According to SevenNet-l3i5 (machine-learned potential), CsTmS₂ (space group R3̄m) ((0001) in-plane biaxial strain of +2%, no out-of-plane cell relaxation) has a ΔE vs. the undeformed cell of 6.919 meV per atom and a mean in-plane stress σ∥ (positive = tensile) of 1.864 GPa. At the PBEsol+DMFT level, C4H12Br2CuN20 (space group P4nc) shows a largest long-lived d-shell local moment in the paramagnetic state of 0.741 μ_B and a maximum equal-time d-shell moment of 0.880 μ_B.